First-principles data

## AgMnSe2 (R3m), (11-20) surface, 7.3 Å film
PBEsol+DMFT results
remark: not the ground state
largest screened d-shell local moment in the paramagnetic phase: 3.973 μ_B
largest instantaneous d-shell magnetic moment: 4.085 μ_B

## RbFeSe2 (C2/c), Cl substituting for Se, 1 in 16
DFT-HSE06 results
unit cell dimension a: 7.658 Å
cell length b: 12.32 Å
lattice constant c: 5.843 Å
mean distance between the dopant and its 2 nearest neighbours: 2.434 Å
volume change per atom: 0.320 %

## Br<sub>3</sub>Cs<sub>2</sub>F<sub>2</sub>IRu (Fmm2)
DFT-PBEsol results
volume per atom: 33.0 Å³/atom

## PtPd4Ni4 (I4/mmm)
PBEsol+DMFT results
theoretical electronic band gap: 0.00 eV

## GeSSeSn(100) slab (Pmmn), 6.0 Å film
DFT-r2SCAN results
remark: doubtful
work function Φ: 4.25 eV

## MgMnSn (P4/nmm), Cd substituting for Mg, 1 in 8
DFT-PBEsol results
substitution energy: 0.50 eV

## Pt<sub>2</sub>SnU (P6<sub>3</sub>/mmc)
r²SCAN+SOC results
net magnetic moment μ: 0.40 μ_B/atom

## F<sub>5</sub>LiTl<sub>4</sub> (I4/m), S substituting for F (2-fold site), 1 in 15
AM05 results
remark: doubtful: it includes the strain energy of another functional's geometry
substitution energy: 5.34 eV